Computed values

According to r²SCAN, Mg3Al7Si4O22 in Amm2 has an electrons per atom (filled shells, Al 3p) of 0.7, a band centre from the valence band top (filled shells, Al 3p) of -5.14 eV, an electrons per atom (filled shells, Si 3p) of 0.9, a band centre from the valence band top (filled shells, Si 3p) of -5.74 eV, an electrons per atom (filled shells, O 2p) of 5.2 and a band centre from the valence band top (filled shells, O 2p) of -3.87 eV.